When the band of the bend of OH bonded to Si (the higher in wavenumber of 2 such; one mode per cell) at the reacting site after the step O-H* + SiMe3(OEt) → O-SiMe2(OEt)* + CH4 on amorphous SiO<sub>2</sub> slab bearing 4.1 OH per square nanometer of surface (A<sub>cell</sub> = 1.5 nm²) is calculated with PBEsol (remark: not checked against measurements; one small patch, and a learned potential made the glass; the product may have lower forms), the infrared intensity (per cell, field normal to the surface) is 10 km/mol.
When a Re<sub>Zn</sub> center in zincite (zinc monoxide) (charge +3, spin 1, about C3v symmetry, nucleus: O with 3 Zn at 1.98 to 1.99 Å and 1 Re at 2.10 Å, 2.1 Å from the atom with the most spin) is calculated with DD-PBE0 on HSE06 geometries, the isotropic ¹⁷O hyperfine coupling a is 2.22 MHz, the axial ¹⁷O hyperfine coupling b (A∥ = a + 2b) is 1.76 MHz, the quadrupole coupling eQVzz/h of ¹⁷O is -1.22 MHz and the net spin on the atom (in its Voronoi cell) is 0.038 electrons.
When SiF<sub>4</sub>_ad on the Si termination of tetragonal WSi<sub>2</sub>(112) already bearing F adatoms at an areal density of 9.6 nm⁻² (lateral cell area: 1.24 nm²) is calculated with optB88-vdW//rev-vdW-DF2 (remark: the same calculation in rev-vdW-DF2 missed its lab check on clean surfaces; the surface itself rearranges; may include a further rebuilding of the surface), the adsorption energy (negative if bound) is -0.43 eV and the change in adsorption energy from the clean surface (positive if weaker) is -0.15 eV.
When the aqueous cleavage of the In-O bond of In(OH)2(H2O)-OZn(OH)(H2O)2 (a cluster model of an oxide of In, Ga, Zn or Sn, such as IGZO or ITO) by HF2⁻ (3 further explicit waters, etchant at 1 mol/L, a path on which the metal first binds the new group) is calculated with r2SCAN-D4/SMD//B3LYP-D4 (remark: this method missed its lab check; includes the metal's uptake of water; the metal may hold too few waters; forms with a further bridge, which can be much lower, were left out), the Gibbs energy of the reactant complex relative to the separated reactants (25 °C) is -38.3 kJ/mol and the Gibbs energy of the third transition state relative to the separated reactants (2 H transfers, 25 °C) is -47.0 kJ/mol.